According to HSE06 hybrid DFT, Co3Pd [P-6m2, #187] has a net magnetic moment of 1.46 μB/atom.
At the DFT (PBEsol) level, an atomically thin sheet of InGaSeTe (remark: doubtful) shows an ionization energy of 5.21 eV.